We ran r2SCAN+rVV10 on the ligand transfer F* + HI → I* + HF, which hands I to a top Si atom (originally bonded to 3 O and 1 F) on a-SiO2 with an areal fluorine density of 4.1×10¹⁴ cm⁻² (surface unit cell of 1.45 nm²) (remark: one patch of a glass that a learned potential made; the surface is metastable, as it has a lower form) and found that its length of the new I-Si bond in the product is 2.40 Å.